Formula; System; Theory; Remark; Result
amorphous WO3 with 4.1 OH per nm² (a model of tungsten's native oxide), carrying the product of O-H* + Ru(EtCp)(dmpd) → O-Ru(EtCp)* + Hdmpd; reaction Ru(EtCp)* + H2 → RuH* + EtCpH, 1.46 nm² surface unit cell; r²SCAN+rVV10; "one patch of a glass that a learned potential made; the precursor's own reaction is doubtful"; "H–C separation at the saddle point for the bond that forms 1.10 Å; Ru–H separation at the saddle point for the bond that forms 1.55 Å; transition-state distance of the cleaved H-H bond 2.64 Å; smallest of the 5 scissile ruthenium–carbon bond distances at the transition state 2.09 Å; longest of the 5 scissile Ru–C bond lengths in the TS geometry 2.59 Å; minimum possible magnitude of the transition state's imaginary frequency 134 cm-1"
H/4H-SiC(0001) (one H on every first-layer Si); reaction Si-H* + Ru(PhEt)(Et-chd) → Si-Ru(Et-chd)(PhEt·H)* (Ru(PhEt)(Et-chd) = (1-ethyl-1,4-cyclohexadiene)(ethylbenzene)ruthenium), 0.98 nm² surface unit cell; r²SCAN+rVV10; on the hexagonally stacked one of this polytype's two terraces; "H–C separation at the saddle point for the bond that forms 1.35 Å; Ru–Si separation at the saddle point for the bond that forms 2.42 Å; Si–H separation at the saddle point for the bond that breaks 2.62 Å; minimum possible magnitude of the transition state's imaginary frequency 293 cm-1"
disordered RuO2 layer on Ru(0001), with 3.8 OH per nm² (a model of ruthenium's native oxide); reaction O-H* + Ru(chd)(CO)3 → O-Ru(CO)3(chd·H)* (Ru(chd)(CO)3 = tricarbonyl(1,3-cyclohexadiene)ruthenium), 1.57 nm² surface unit cell; r²SCAN+rVV10; "one patch of a glass that a learned potential made; other bonds change too"; "H–C separation at the saddle point for the bond that forms 1.30 Å; Ru–O separation at the saddle point for the bond that forms 2.01 Å; O–H separation at the saddle point for the bond that breaks 1.30 Å; minimum possible magnitude of the transition state's imaginary frequency 1350 cm-1"
amorphous MoO3 with 4.1 OH/nm² (model of the native oxide on Mo); reaction O-H* + Mo(MeCp)(CO)2(NO) → O-Mo(CO)2(NO)* + MeCpH (Mo(MeCp)(CO)2(NO) = dicarbonyl(methylcyclopentadienyl)(nitrosyl)molybdenum), 1.46 nm² surface unit cell; r²SCAN+rVV10; one patch of a glass that a learned potential made; "H–C separation at the saddle point for the bond that forms 1.35 Å; Mo–O separation at the saddle point for the bond that forms 2.14 Å; O–H separation at the saddle point for the bond that breaks 1.26 Å; minimum possible magnitude of the transition state's imaginary frequency 1123 cm-1"